Computed values

trigonal RuRh (space group P3̄m1, No. 164)
functional: DFT (PBE)
volume: 13.9 Å³/atom

cubic CaNbO₃ (space group Pm3̄m, No. 221), keeping the CaTiO₃ lattice
functional: WC
density of states within about 0.2 eV of the Fermi level: 0.202 states/eV per atom